* HT-TiPtGe (Pnma), -2.25% biaxial strain in the (001) plane: r2SCAN E(ε) − E(0) 15.53 meV/atom, mean biaxial stress (tension positive) -7.033 GPa